DFT results

- orthorhombic PdRuFe4 in No. 67, -1.2% isotropic strain within the (001) plane: GGA-PBE volume 13 Å³ per atom